Calculated properties

We ran HSE06 on r2SCAN geometries on an O atom (bonded to 1 In, 1 Ga and 2 Zn; 3.68 Å from the defect) at interstitial H (charge +1; as a hydroxyl; nearest metals Zn at 2.2 Å, Zn at 2.4 Å, Zn at 2.7 Å, In at 2.7 Å and In at 2.9 Å) in amorphous InGaZnO4 (remark: such values missed their lab check; a learned potential made the glass) and found that its C_Q (e²qQ/h) of ¹⁷O is 1.26 MHz.

We ran LAK on r2SCAN geometries on an O atom (bonded to 2 In and 1 Zn; 2.73 Å from the defect) at interstitial H (charge +1; as a hydroxyl; nearest metals In at 2.4 Å, Zn at 2.5 Å, In at 2.6 Å, Zn at 2.9 Å and In at 3.2 Å) in non-crystalline In-Zn oxide of metal composition In:Zn = 5:1 (remark: such values missed their lab check; a learned potential made the glass; the sign means little, as η is near 1) and found that its C_Q (e²qQ/h) of ¹⁷O is -4.31 MHz.